First-principles data

r2SCAN with spin–orbit coupling predicts that electrons in rubidium peroxide in Immm, No. 71 has a Seebeck coefficient at 900 K and a carrier concentration of 1e+18 cm⁻³ of -650 uV/K, a Seebeck coefficient at 900 K and a carrier concentration of 1e+19 cm⁻³ of -452 uV/K, a Seebeck coefficient at 900 K and a carrier concentration of 1e+20 cm⁻³ of -258 uV/K and a Seebeck coefficient at 900 K and a carrier concentration of 1e+21 cm⁻³ of -90 uV/K.
r2SCAN with spin–orbit coupling gives electrons in Ag3SbO4 in P4122, No. 91 (remark: The undoped crystal's own electrons and holes change the coefficient by 10 μV/K or more up to 10¹⁸ per cm³ at 300 K, up to 10¹⁹ at 600 K and up to 10¹⁹ at 900 K, and the second set's often at heavier doping and lower temperature too. Those values hang on the gap, and on giving electrons and holes the same relaxation time. r2SCAN usually makes a gap too narrow. HSE06 gives these bands a gap of 1.04 eV) a Seebeck coefficient at 900 K and a carrier concentration of 1e+18 cm⁻³ of -161 uV/K, a Seebeck coefficient at 900 K and a carrier concentration of 1e+19 cm⁻³ of -163 uV/K and a Seebeck coefficient at 900 K and a carrier concentration of 1e+20 cm⁻³ of -134 uV/K.